First-principles data

Calculations on substitutional sulfur on the oxygen site (next to 3 Ni) in Ni₃ZnO₇ [R3̄] (substitution level 1/28) with optB88-vdW (remark: doubtful: it includes the strain energy of another functional's geometry) yield a ΔE_sub of 1.13 eV. With LAK, we obtain for substitutional tellurium on the selenium site in zinc-blende magnesium selenide [F4̄3m] (substitution level 1/27) a calculated widest DOS gap near the Fermi level EF of 3.519 eV and a calculated E_LUMO − E_HOMO of 3.519 eV. Experiment gives undoped MgSe (zincblende, F-43m) a band gap of 4.0 eV. Calculations on substitutional bismuth on the tellurium site (site 1 of 6) in HgZn₂Te₃ [Cm] (substitution level 1/18) with r2SCAN+SOC (remark: doubtful: it includes the strain energy of another functional's geometry) yield a ΔE_sub of 1.51 eV. Calculations on a neutral antimony vacancy defect (site 1 of 7) in In₂Ga₆AsSb₇ [Cm] (48-atom supercell, referenced to the pure elements) with r2SCAN+rVV10 (remark: doubtful) yield a formation energy E_f of 3.21 eV. With r2SCAN, we obtain for the (100) surface of InGaS2 [P21/m] (12.7 Å film) a CBM depth below vacuum of 4.03 eV. With PBEsol, we obtain for a (110)-oriented film of TiNiCuAl (approximately 8 Å thick, with Ir on the outermost Al sites) an electronic DOS in a window of about ±0.2 eV centered on the Fermi energy of 0.832 states/eV per atom. Calculations on La2Cu2AlGa5 [Amm2] with PBEsol yield a compression modulus of 88 GPa. Calculations on Y₂CoZn [P4/mmm] with r2SCAN yield a total magnetic moment per atom of 0.17 μB per atom. Calculations on substitutional platinum on the rhodium site (next to 8 Al and 6 Rh) in Rh₄CuAl₃ [Pmmm] (substitution level 1/16) with r2SCAN yield a lattice parameter a of 2.975 angstrom, a b lattice parameter of 4.197 angstrom, a lattice parameter c of 8.397 angstrom, a ⟨d⟩ from the doped site to its 14 NNs of 2.760 angstrom and a volumetric strain based on volume per atom of 0.455 %. Calculations on Pb substituting for Mo in Zr6MoAg [C2/m] (1 in 4) with vdW-DF-cx (remark: doubtful: it includes the strain energy of another functional's geometry) yield a ΔE_sub of -0.44 eV. Calculations on BaTlAs [P3m1] with PBEsol yield a C13 of 26.87 GPa, a C33 of 38.74 GPa, a C44 of 26.47 GPa, a Poisson's ratio (Voigt–Reuss–Hill average) of 0.293, a polycrystalline longitudinal sound velocity of 2.820 km s⁻¹ and a polycrystalline shear wave velocity of 1.525 km s⁻¹. With r2SCAN+rVV10, we obtain for ZrTiV₄Ge₄ [P4/m] an electronic DOS in a window of about ±0.4 eV centered on the Fermi energy of 0.543 states/eV per atom. Calculations on a neutral bismuth vacancy defect (12-fold site) in Ba₇Bi₃O₂ [I4/mmm] (24-atom supercell, referenced to the pure elements) with MACE-MPA-0 (machine-learned potential) yield a formation energy E_f of 3.62 eV. With HISS, we obtain for a (001)-oriented surface of V₂Mo₅ [C2/m] (thickness t = 13.6 Å) an electronic DOS in a window of about ±0.2 eV centered on the Fermi energy of 0.491 states/eV per atom. Calculations on B substituting for Al (site 3 of 3) in In4GaAl3P8 [Pm] (1 in 6) with HISS yield a calculated widest DOS gap near the Fermi level EF of 1.720 eV and a calculated E_LUMO − E_HOMO of 1.720 eV. Calculations on substitutional cobalt on the palladium site in Nb₂MnPd [P4/mmm] (substitution level 1/8) with r2SCAN+rVV10 yield an electronic DOS in a window of about ±0.4 eV centered on the Fermi energy of 0.727 states/eV per atom.